Simulation summary

Q: What does ωB97M-V/C-PCM//B3LYP-D4 give for the wet-etch step in which aqueous OH⁻ breaks the Si-Ge bond of the SiGe cluster model SiH2(GeH3)-GeH3 (microsolvated by 3 extra waters, 1 mol/L etchant, associative route) (remark: this method missed its lab check; no saddle was found, so a constrained structure stands in for it; in ωB97M-V/SMD it lies below a neighboring minimum, so is no barrier from that side)?
A: The Gibbs energy of the second transition state relative to the separated reactants (Si-Ge breaks, 25 °C) is 20.3 kJ/mol.

Q: What does PBE0-D3(BJ)/SMD//B3LYP-D4 give for the hydrolysis in liquid water of the Si–O linkage of a Si(OSiH3)(CH3)2-OSiH3 cluster representing a low-dielectric-constant organosilicate (+3 explicit H2O, pure H2O, associative) (remark: this method missed its lab check; in ωB97M-V/SMD it lies below a neighboring minimum, so is no barrier from that side)?
A: The Gibbs energy of the second transition state relative to the separated reactants (H transfer, 25 °C) is 112.7 kJ/mol and the Gibbs energy of the third transition state relative to the separated reactants (Si-O breaks and 2 H transfers, 25 °C) is 121.0 kJ/mol.

Task: estimate the PBE0-D3(BJ)/SMD//B3LYP-D4 result for the H3PO4-aided aqueous reaction of water with the SiCN model cluster Si(OH)3-NHCH3 that breaks the Si–N bond (microsolvated by 3 extra waters, 1 mol/L etchant, associative route) (remark: this method missed its lab check; in ωB97M-V/SMD it lies below a neighboring minimum, so is no barrier from that side).
Answer: Gibbs energy of the second transition state relative to the separated reactants (H transfer, 25 °C) -17.6 kJ/mol

Q: What does r²SCAN-D4/SMD//B3LYP-D4 give for Si-N bond scission by aqueous H3PO4 in Si(NH2)F2-NH2 (a model cluster for Si3N4) (microsolvated by 3 extra waters, 1 mol/L etchant, associative route) (remark: this method missed its lab check; in ωB97M-V/SMD it lies below a neighboring minimum, so is no barrier from that side)?
A: The Gibbs energy of the second transition state relative to the separated reactants (H transfer, 25 °C) is 10.1 kJ/mol and the Gibbs energy of the fifth transition state relative to the separated reactants (2 H transfers, 25 °C) is -94.0 kJ/mol.

Q: What does ωB97M-V/SMD//B3LYP-D4 give for the aqueous cleavage of the Si-N bond of SiF3-N(SiH3)2 (a cluster model of silicon nitride) by water (helped by NH4⁺) (3 further explicit waters, etchant at 1 mol/L, associative path) (remark: this method missed its lab check; in ωB97M-V/SMD it lies below a neighboring minimum, so is no barrier from that side)?
A: The Gibbs energy of the second transition state relative to the separated reactants (H transfer, 25 °C) is 14.4 kJ/mol.

Q: What does PBE0-D3(BJ)/SMD//B3LYP-D4 give for the aqueous cleavage of the B-O bond of [B(OH)F2-OSiH3]⁻ (a cluster model of borosilicate glass) by acid hydrolysis with H3O⁺ (with 3 extra water molecules treated explicitly, 1 mol L⁻¹ etchant, via a dissociative pathway) (remark: this method missed its lab check; no saddle was found, so a constrained structure stands in for it)?
A: The Gibbs energy of the second transition state relative to the separated reactants (B-O forms, 25 °C) is 50.5 kJ/mol.

Q: What does ωB97M-V/C-PCM//B3LYP-D4 give for the aqueous cleavage of the Si-N bond of Si(OSiH3)(NH2)2-NHSiH3 (a cluster model of silicon oxynitride) by F⁻ (3 further explicit waters, etchant at 1 mol/L, associative path) (remark: this method missed its lab check; in ωB97M-V/SMD it lies below a neighboring minimum, so is no barrier from that side)?
A: The Gibbs energy of the second transition state relative to the separated reactants (H transfer, 25 °C) is 70.3 kJ/mol.

Task: estimate the DLPNO-CCSD(T)/CBS//B3LYP-D4 plus ωB97M-V/SMD solvation result for the aqueous cleavage of the Si-Br bond of Si(SiH3)3-Br (a cluster model of silicon after a halogen's etch) by F⁻ (3 further explicit waters, etchant at 1 mol/L, associative path) (remark: this method missed its lab check; no saddle was found, so a constrained structure stands in for it).
Answer: Gibbs energy of the second transition state relative to the separated reactants (Si-Br breaks, 25 °C) 10.6 kJ/mol

Task: estimate the LC-ωPBE-D3(BJ)/SMD//B3LYP-D4 result for the aqueous-phase hydrolysis of the Ge-O linkage by H3O⁺ in the GeCl2(OH)-OGeH3 cluster representing GeO2 (microsolvated by 3 extra waters, 1 mol/L etchant, associative route) (remark: this method missed its lab check; in ωB97M-V/SMD it lies below a neighboring minimum, so is no barrier from that side).
Answer: Gibbs energy of the second transition state relative to the separated reactants (H transfer, 25 °C) 47.7 kJ/mol and Gibbs energy of the third transition state relative to the separated reactants (H transfer, 25 °C) 46.8 kJ/mol

Task: estimate the DLPNO-CCSD(T)/CBS//B3LYP-D4 plus ωB97M-V/SMD solvation result for the aqueous cleavage of the Si-H bond of SiH2F-H by water (3 further explicit waters, in pure water, associative path) (remark: this method missed its lab check; in ωB97M-V/SMD it lies below a neighboring minimum, so is no barrier from that side).
Answer: Gibbs energy of the second transition state relative to the separated reactants (2 H transfers, 25 °C) 75.0 kJ/mol

Task: estimate the ωB97M-V/SMD//B3LYP-D4 result for the aqueous cleavage of the Si-O bond of Si(OCH2CH3)3-OCH2CH3 by water (3 further explicit waters, in pure water, associative path) (remark: this method missed its lab check; in ωB97M-V/SMD it lies below a neighboring minimum, so is no barrier from that side).
Answer: Gibbs energy of the second transition state relative to the separated reactants (2 H transfers, 25 °C) 96.3 kJ/mol and Gibbs energy of the third transition state relative to the separated reactants (Si-O breaks and 2 H transfers, 25 °C) 96.9 kJ/mol

Task: estimate the ωB97M-V/C-PCM//B3LYP-D4 result for the aqueous cleavage of the Si-N bond of Si(NH2)2F-NHSiH3 (a cluster model of silicon nitride) by acetic acid (microsolvated by 3 extra waters, 1 mol/L etchant, associative route) (remark: this method missed its lab check; in ωB97M-V/SMD it lies below a neighboring minimum, so is no barrier from that side).
Answer: Gibbs energy of the second transition state relative to the separated reactants (H transfer, 25 °C) 3.2 kJ/mol and Gibbs energy of the fifth transition state relative to the separated reactants (H transfer, 25 °C) 4.0 kJ/mol